Calculated properties

At the r²SCAN level, the clean, atomically smooth (310) surface of body-centered cubic molybdenum (single primitive cell in the surface plane, no lateral supercell) (remark: not checked against measurements) shows a probability of electron reflection into another band of 0.42.

At the r²SCAN level, MnP-type PdSi(010) with a flat, clean surface (primitive surface cell) (remark: not checked against measurements) shows a probability of electron reflection into another band of 0.30.

At the r²SCAN level, Al-terminated C15 Al2Sc(111) with a flat, clean surface ((Sc) subsurface layer 1.64 Å below the top layer as cut, p(1×1) cell) (remark: not checked against measurements) shows a probability of electron reflection into another band of 0.16.

According to r²SCAN, bcc W(100) with an ordered adlayer of one H atom per primitive surface cell (single primitive cell in the surface plane, no lateral supercell) (remark: not checked against measurements; the bare face reconstructs in a wider cell; the layer's order was imposed; the layer has no moiré or disorder to scatter from) has a probability of electron reflection into another band of 0.40.